Computed values

optB88-vdW gives C$_2$H$_6$Br$_5$SeTa (Cmc2$_1$) (biaxially strained by +1.6% in the (100) plane) (remark: doubtful) a mean electron effective mass of 4.08 electron masses.

rVV10 gives C$_7$F$_5$N (Pc) (remark: doubtful) a mean electron effective mass of 5.16 electron masses.

r2SCAN-L predicts that Li$_7$TaO$_6$ (R3) (remark: doubtful) has a mean electron effective mass of 2.66 electron masses.

r2SCAN+D3(BJ) predicts that InGaAl4Se6 (indium gallium aluminum selenide) (Cm, no. 8) (+2.25% shear strain between [010] and [001]) (remark: doubtful) has a mean electron effective mass of 0.53 electron masses.

LDA predicts that InSbS$_2$ (R3m) has a mean electron effective mass of 0.26 electron masses.

When unstrained GaN (zincblende, F-43m) is measured, the electron mass is 0.15 m_e. GLLB-SC predicts that zinc-blende gallium nitride (-1.6% [110] uniaxial strain) has a mean electron effective mass of 0.18 electron masses.

PBEsol gives Tl$_2$Al$_2$Se$_3$S (Pm) a mean electron effective mass of 0.40 electron masses.

r²SCAN predicts that C$_{18}$H$_8$N$_4$O$_2$ (C2/m) (P = 1 GPa) (remark: doubtful) has a mean electron effective mass of 1.36 electron masses.

PBEsol gives LuTaO$_4$ (lutetium tantalate) (I4$_1$/a) (P = 20 GPa) a mean electron effective mass of 1.99 electron masses.

LDA predicts that GaAl5SbAs5 (Pmm2) has a mean electron effective mass of 0.14 electron masses.

r2SCAN+D3(BJ) gives PSeCl (P2$_1$/m) (remark: doubtful: it relaxed to a cell whose proportions differ from the given one's by over 8%) a mean electron effective mass of 0.34 electron masses.

PBEsol predicts that InGa$_4$P$_2$As$_3$ (Imm2) (-3% strain along [010], no Poisson relaxation) has a mean electron effective mass of 0.06 electron masses.

PBEsol predicts that Cd$_4$ZnSeTe$_4$ (Cm) has a mean electron effective mass of 0.06 electron masses.

r²SCAN predicts that Na$_3$ReO$_4$ (Imm2) (remark: doubtful) has a mean electron effective mass of 6.85 electron masses.

AM05 predicts that CaSiN$_2$ (calcium silicon nitride) (P4/nmm) (remark: doubtful: the gap is so narrow that the bands may be inverted) has a mean electron effective mass of 0.45 electron masses.

r²SCAN gives SrSnZr$_2$O$_6$ (R3) a mean electron effective mass of 2.10 electron masses.

r²SCAN predicts that Sr$_3$V$_2$O$_8$ (strontium orthovanadate) (C2/m) (remark: doubtful) has a mean electron effective mass of 2.21 electron masses.

rev-vdW-DF2 predicts that AgAuCl$_4$ (silver tetrachloroaurate) (C2/m) (remark: doubtful) has a mean electron effective mass of 1.33 electron masses.

r²SCAN predicts that Cs$_2$Cu$_2$Cd$_2$Se$_3$S (Cm) has a mean electron effective mass of 0.31 electron masses.

HSE06+D3(BJ) predicts that C18H10Te2 (P21/c) has a mean electron effective mass of 5.53 electron masses.

EV93 predicts that Zn$_3$PbTe$_4$ (P$\bar{4}$3m) (remark: doubtful: the gap is so narrow that the bands may be inverted) has a mean electron effective mass of 0.17 electron masses.

PBEsol predicts that Zn5HgSe3Te3 (P3m1) (remark: doubtful: the gap is so narrow that the bands may be inverted) has a mean electron effective mass of 0.05 electron masses.

vdW-DF3-opt1 gives SrZrSbPO8 (Cm) a mean electron effective mass of 0.84 electron masses.

HSE12 gives NaLiZnS2 (P3m1) (-0.75% biaxial strain in the (0001) plane) a mean electron effective mass of 0.23 electron masses.

PBEsol gives HgZn$_4$S$_2$Te$_3$ (Cm) (biaxially strained by -0.75% in the (001) plane) a mean electron effective mass of 0.08 electron masses.

Experimentally, SiO2 (amorphous) has an electron mass of 0.5 m_e (film, tunnelling effective mass, thermally grown thin oxide, Fowler-Nordheim tunnelling). MGGAC gives moganite (silica) (+3% strain along [100], no Poisson relaxation) a mean electron effective mass of 0.51 electron masses.

AM05 predicts that K3Nb2S11 (C2/c) (remark: doubtful: the differences between the cells may be largely numerical noise or rounding) has a mean electron effective mass of 3.23 electron masses.

vdW-DF3-opt1 predicts that Rb$_2$TeCl$_4$Br$_2$ (I4/mmm) has a mean electron effective mass of 0.44 electron masses.

PBEsol gives LiLuS$_2$ (R$\bar{3}$m) (biaxially strained by -1.5% in the (0001) plane) a mean electron effective mass of 0.39 electron masses.

GLLB-SC predicts that K$_2$LiGaF$_6$ (Fm$\bar{3}$m) (P = 7.5 GPa) has a mean electron effective mass of 1.05 electron masses.

r2SCAN+SOC gives Ca$_2$TeF$_2$ (P$\bar{3}$m1) (biaxially strained by -1.5% in the (11$\bar{2}$0) plane) a mean electron effective mass of 0.56 electron masses.

rVV10 gives C$_9$H$_9$ClO$_3$ (P2$_1$) (P = 1 GPa) (remark: doubtful: two programs disagree under rVV10) a mean electron effective mass of 6.09 electron masses.